First-principles data

[r2SCAN (VASP, on a learned potential's structure, cutoff ev: 450, mesh ang: 45, semicore: True)] Σ3 coincidence site lattice (CSL) boundary on the (111) plane of Mo: grain boundary energy = 2.087 J m-2
[r2SCAN (VASP, on a learned potential's structure, cutoff ev: 450, mesh ang: 45, semicore: True)] grain boundary on the (314̄0) plane in Ru: grain boundary energy = 1.978 J m-2
[r2SCAN (VASP, on a learned potential's structure, cutoff ev: 450, mesh ang: 45)] a Σ27(115) grain boundary in Cu: grain boundary energy = 0.805 J m-2